Q: What does HSE06 give for cobalt in an interstitial position (Co$_{\mathrm{i}}$) in monoclinic ScAl$_{7}$N$_{8}$ (No. 8) (an ordered alloy)?
A: The closest cobalt–nitrogen distance, charge state +3 is 1.93 Å, the closest cobalt–nitrogen distance, charge state +2 is 1.93 Å, the closest cobalt–nitrogen distance, charge state +1 is 2.00 Å, the closest cobalt–nitrogen distance, charge state 0 is 1.85 Å and the closest cobalt–nitrogen distance, charge state -1 is 1.88 Å.